DFT results

calcium lanthanum niobium oxide Ca2LaNbO6 in C2/m, #12 / r2SCAN meta-GGA / lattice parameter a: 9.948 angstrom / b lattice parameter: 5.891 angstrom / c lattice constant: 5.798 angstrom / density: 4.742 g/cc / mean nearest-neighbour distance: 2.103 angstrom / cell angle beta (conventional cell): 122.8 degrees
CsRb2Na3As2 in R-3m / r2SCAN meta-GGA / ΔHf: -0.45 eV/atom
Rh-Ga compound RhGa2 in I4/mcm, #140 / HSE06 hybrid DFT (remark: doubtful) / ΔHf: -0.63 eV/atom
InAsSb2Se2Te4 in Pm, #6 / r2SCAN+D3(BJ) / density: 6.311 g/cc / mean nearest-neighbour distance: 2.855 angstrom / lattice parameter a: 7.107 angstrom / b lattice parameter: 4.126 angstrom / c lattice constant: 10.15 angstrom / cell angle beta (conventional cell): 103.1 degrees